With HSE06 hybrid DFT, we obtain for WTi2VC4 (Pmm2, orthorhombic) (remark: doubtful: it includes the strain energy of another functional's geometry) a formation enthalpy of -0.13 eV per atom.